DFT results

We ran AM05 on rhombohedral ordered InP0.5Sb0.5 (space group #166) (+3% biaxial strain in the (0001) plane) and found that its DOS within ~0.2 eV of E_F is 0.517 states/eV per atom and its average Fermi velocity is 7.756 10⁵ m/s.

When fluorite-type nickel disilicide (+1.8% shear strain between [001] and [110]) is calculated with GGA-PBEsol, the DOS within ~0.2 eV of E_F is 0.299 states/eV per atom, the average Fermi velocity is 6.532 10⁵ m/s, the energy difference ΔE with respect to the unstrained lattice is 0.951 meV/atom and the σ_shear is 1.348 GPa.

We ran r²SCAN on tetragonal Ba2O6TiV (space group #123) and found that its DOS within ~0.2 eV of E_F is 0.195 states/eV per atom, its spin polarisation of the electronic states near the Fermi level is 99.98 % and its max. atomic spin moment m_s is 1.027 μ_B.

We ran GGA-PBE on orthorhombic BaBiPd2Sb (space group #25) (+2.4% biaxial strain in the (001) plane, other dimensions held) and found that its DOS within ~0.2 eV of E_F is 0.585 states/eV per atom, its energy difference ΔE with respect to the unstrained lattice is 12.49 meV/atom and its average in-plane normal stress (+ tensile, − compressive) is 2.988 GPa.

We ran GGA-PBEsol on Ti6GaSn (space group P-6m2) (remark: doubtful) and found that its DOS within ~0.2 eV of E_F is 0.821 states/eV per atom.

We ran GGA-PBEsol on hexagonal niobium arsenide (NbAs) (space group #187) and found that its DOS within ~0.2 eV of E_F is 0.196 states/eV per atom.

We ran LDA on ReMoS2Se2 (space group Pm) and found that its DOS within ~0.2 eV of E_F is 0.449 states/eV per atom.

When Fe2CoNi (space group Pmmm) is calculated with GGA-PBE, the DOS within ~0.2 eV of E_F is 1.041 states/eV per atom, the average Fermi velocity is 2.922 10⁵ m/s, the spin polarisation of the electronic states near the Fermi level is -41.63 % and the max. atomic spin moment m_s is 2.506 μ_B.

When cubic Cs2F6TlV (space group #225) is calculated with LDA (remark: doubtful: the average over energy may be far from the value at the Fermi level itself, and can even change the other way), the DOS within ~0.2 eV of E_F is 0.763 states/eV per atom.

When tetragonal O6RuSr2Ti (space group #123) is calculated with GGA-PBE, the DOS within ~0.2 eV of E_F is 0.349 states/eV per atom, the spin polarisation of the electronic states near the Fermi level is 21.80 % and the max. atomic spin moment m_s is 0.375 μ_B.

When AlW3 (space group P2/m) is calculated with GGA-PBEsol, the DOS within ~0.2 eV of E_F is 0.649 states/eV per atom and the average Fermi velocity is 3.940 10⁵ m/s.

We ran SCAN on trigonal CSi4Sn (space group #156) and found that its DOS within ~0.2 eV of E_F is 0.163 states/eV per atom.

We ran RPBE on D019 MoRh3 (space group P63/mmc) and found that its DOS within ~0.2 eV of E_F is 0.848 states/eV per atom.

When rhombohedral As2Mo2O (space group #166) is calculated with r²SCAN, the DOS within ~0.2 eV of E_F is 0.663 states/eV per atom.

We ran GGA-PBEsol on monoclinic As4BaPd4Sr (space group #12) and found that its DOS within ~0.2 eV of E_F is 0.442 states/eV per atom.

When trigonal Co3Cu3Ni4 (space group #156) (-1% biaxial strain in the (0001) plane) is calculated with GGA-PBEsol, the DOS within ~0.2 eV of E_F is 0.918 states/eV per atom, the spin polarisation of the electronic states near the Fermi level is -56.03 %, the max. atomic spin moment m_s is 1.736 μ_B, the energy difference ΔE with respect to the unstrained lattice is 3.075 meV/atom and the average in-plane normal stress (+ tensile, − compressive) is -4.618 GPa.